Simulation summary

orthorhombic BaPd3O4 [#65]; r²SCAN; N(E) within ~0.2 eV of EF 0.530 states/eV per atom
orthorhombic CeCuIn2 [#63]; PBEsol (remark: doubtful: the average over energy may be far from the value at the Fermi level itself, and can even change the other way); N(E) within ~0.2 eV of EF 2.951 states/eV per atom
tetragonal CuFeBi [#129]; SCAN+rVV10; N(E) within ~0.2 eV of EF 0.405 states/eV per atom; spin polarization P close to the Fermi level -27.70 %; max. atomic spin moment ms 2.835 Bohr magnetons
YSc2SiC [P4/mmm]; LAK; N(E) within ~0.2 eV of EF 0.447 states/eV per atom
Z-phase NbCrN, +1% uniaxial strain along [110], other dimensions held; r²SCAN; N(E) within ~0.2 eV of EF 0.372 states/eV per atom; E_strained − E_unstrained 2.250 meV per atom; axial stress under uniaxial loading (tensile positive) 6.614 GPa
trigonal Hf2Zr3N4 [#164], -1.5% biaxial strain in the (0001) plane; r2SCAN-L (remark: doubtful: the average over energy may be far from the value at the Fermi level itself, and can even change the other way); N(E) within ~0.2 eV of EF 0.388 states/eV per atom
monoclinic SiMnSe4 [#12], on the lattice of TiMnSe4; optPBE-vdW; N(E) within ~0.2 eV of EF 0.205 states/eV per atom; spin polarization P close to the Fermi level -5.89 %; max. atomic spin moment ms 2.895 Bohr magnetons
tetragonal FePd7 [#139]; HSE06; N(E) within ~0.2 eV of EF 0.483 states/eV per atom; spin polarization P close to the Fermi level -58.26 %; max. atomic spin moment ms 3.847 Bohr magnetons
orthorhombic Ag7Cu [#47]; PBEsol; N(E) within ~0.2 eV of EF 0.266 states/eV per atom; total energy with respect to the P4/mmm structure 12.55 meV per atom
Ni3Ag2In [C2]; optPBE-vdW; N(E) within ~0.2 eV of EF 0.861 states/eV per atom
monoclinic Hf4FeCuP2 [#6]; AM05; N(E) within ~0.2 eV of EF 0.633 states/eV per atom
trigonal CaMgCd2Al2 [#164], on the lattice of CaMgZn2Al2; LDA; N(E) within ~0.2 eV of EF 0.345 states/eV per atom